r²SCAN gives ScGe2InTe5 (P3m1) (remark: doubtful: it includes the strain energy of another functional's geometry) an enthalpy of formation of -0.49 eV/atom.
SCAN gives AlInAs2 (P4/mmm) (remark: doubtful: it includes the strain energy of another functional's geometry) an enthalpy of formation of 0.10 eV/atom.